Computed values

With WC, we obtain for monoclinic Si2COS (Cc) ([010] axis strained uniaxially by -0.8%) a hole effective mass (harmonic mean over directions) of 1.228 m_0.
With rev-vdW-DF2, we obtain for Ge2SbAsTe5 (P3m1) (+1.5% biaxial strain in the (0001) plane, other dimensions held) (remark: doubtful: the gap is so narrow that the bands may be inverted) a hole effective mass (harmonic mean over directions) of 0.065 m_0.
With PBE, we obtain for trigonal Sc5GaN6 (P-3m1) (remark: doubtful: the gap is so narrow that the bands may be inverted) a hole effective mass (harmonic mean over directions) of 0.614 m_0.
Calculations on monoclinic BeCd2HgSe4 (Pm) with PBEsol yield a hole effective mass (harmonic mean over directions) of 0.123 m_0.
Calculations on tetragonal CsRbBa2I6 (P4/mmm) (under 2 GPa pressure) with PBEsol (remark: doubtful) yield a hole effective mass (harmonic mean over directions) of 1.318 m_0.
With PBE, we obtain for monoclinic Ge3Si7 (Cm) (under uniaxial strain of -2.4% in the [010] direction, other dimensions fixed) (remark: doubtful: the gap is so narrow that the bands may be inverted) a hole effective mass (harmonic mean over directions) of 0.182 m_0.
Calculations on orthorhombic Hf3ZrO8 (Amm2) (under uniaxial strain of -2.4% in the [010] direction, other dimensions fixed) with PBE (remark: doubtful) yield a hole effective mass (harmonic mean over directions) of 1.143 m_0.
With PBE, we obtain for monoclinic Al7P3As4 (C2) (+2% isotropic strain within the (001) plane) a hole effective mass (harmonic mean over directions) of 0.273 m_0, an E_strain of 7.328 meV atom⁻¹ and an average of the two in-plane principal stresses (tension taken as positive) of 2.611 GPa.
Calculations on monoclinic Si3GeO8 (P2) with PBEsol yield a hole effective mass (harmonic mean over directions) of 1.045 m_0.
With LDA, we obtain for h-BN (P63/mmc) (+3% biaxial strain in the (0001) plane, other dimensions held) (remark: doubtful) a hole effective mass (harmonic mean over directions) of 0.925 m_0.
With r2SCAN, we obtain for orthorhombic AgGaSeS (I212121) a hole effective mass (harmonic mean over directions) of 0.413 m_0.
With SCAN, we obtain for cubic lanthanum aluminum oxide ([110] axis strained uniaxially by -2%) (remark: doubtful) a hole effective mass (harmonic mean over directions) of 0.934 m_0.
With mBJ, we obtain for rhombohedral Zn2SnSiO6 (R3) (+2.4% isotropic strain within the (0001) plane) (remark: doubtful) a hole effective mass (harmonic mean over directions) of 3.506 m_0.
Calculations on tetragonal Li2CdSiSe4 (I-4) with PBEsol yield a hole effective mass (harmonic mean over directions) of 0.910 m_0.
With r2SCAN, we obtain for alpha-tellurium(IV) oxide (P41212) ([110] axis strained uniaxially by -2.4%) a hole effective mass (harmonic mean over directions) of 1.843 m_0, an E_strain of 3.464 meV atom⁻¹ and an axial stress under uniaxial loading (tensile positive) of -2.843 GPa.
Calculations on a sheet of Bi5SbSeTe8 (+2% in-plane biaxial strain) with MS2 yield a hole effective mass (harmonic mean over directions) of 0.625 m_0, an E_strain of 5.657 meV atom⁻¹ and an average in-plane stress (tensile positive) of 1.382 N/m.
Calculations on monoclinic TaNb2VO10 (Pm) (under 12 GPa pressure) with PBE+U yield a hole effective mass (harmonic mean over directions) of 2.152 m_0.
Calculations on rock-salt caesium bromide (Fm-3m) with LDA (remark: doubtful) yield a hole effective mass (harmonic mean over directions) of 1.532 m_0.
With r2SCAN, we obtain for NaCuTe (P4/nmm) a hole effective mass (harmonic mean over directions) of 0.353 m_0.
Calculations on MgZn4O5 (R3m) with r2SCAN yield a hole effective mass (harmonic mean over directions) of 0.685 m_0.
Calculations on tetragonal Pb2SeTe (P4/mmm) ([110] axis strained uniaxially by +1.5%) with PBE (remark: doubtful: the gap is so narrow that the bands may be inverted) yield a hole effective mass (harmonic mean over directions) of 0.121 m_0.
Calculations on InGa5N6 (P3m1) (+3% biaxial strain in the (0001) plane) with r2SCAN yield a hole effective mass (harmonic mean over directions) of 0.583 m_0, an E_strain of 24.68 meV atom⁻¹ and an average of the two in-plane principal stresses (tension taken as positive) of 10.45 GPa.
With PBEsol, we obtain for ZnTe (R3m) a hole effective mass (harmonic mean over directions) of 0.198 m_0. Experiment gives ZnTe (phase not stated) a hole mass of 0.6 m_e (weighted average).
With vdW-DF, we obtain for orthorhombic germanium(II) fluoride (GeF2) (Pnma) ([010] axis strained uniaxially by +1.5%) (remark: doubtful) a hole effective mass (harmonic mean over directions) of 6.022 m_0.
Calculations on orthorhombic HfTi3O8 (Immm) (+2.25% isotropic strain within the (001) plane) with AM05 yield a hole effective mass (harmonic mean over directions) of 2.222 m_0, an E_strain of 19.83 meV atom⁻¹ and an average of the two in-plane principal stresses (tension taken as positive) of 12.48 GPa.
Calculations on CdZnS2 (Cm) (+1% uniaxial strain along [001]) with LDA yield a hole effective mass (harmonic mean over directions) of 0.330 m_0, an E_strain of 0.492 meV atom⁻¹ and an axial stress under uniaxial loading (tensile positive) of 0.744 GPa.
Calculations on HfMoO5 (Pm) (+3% uniaxial strain along [100]) with PBE yield a hole effective mass (harmonic mean over directions) of 2.026 m_0, an E_strain of 3.602 meV atom⁻¹ and an axial stress under uniaxial loading (tensile positive) of 2.720 GPa.
With PBEsol, we obtain for monoclinic Y2ScIn3N6 (C2) ([001] axis strained uniaxially by +0.8%) (remark: doubtful) a hole effective mass (harmonic mean over directions) of 0.558 m_0.
With PBEsol, we obtain for rhombohedral zinc metasilicate (ZnSiO3) (R3c) a hole effective mass (harmonic mean over directions) of 1.998 m_0.
With r2SCAN, we obtain for monoclinic ZnCdIn4Se8 (C2) ([001] axis strained uniaxially by +1%) a hole effective mass (harmonic mean over directions) of 0.364 m_0, an E_strain of 0.361 meV atom⁻¹ and an axial stress under uniaxial loading (tensile positive) of 0.459 GPa.
Calculations on hexagonal B4N3As (P-6m2) with WC yield a hole effective mass (harmonic mean over directions) of 0.069 m_0.
With LDA, we obtain for YInAl2O6 (P-3m1) a hole effective mass (harmonic mean over directions) of 1.637 m_0.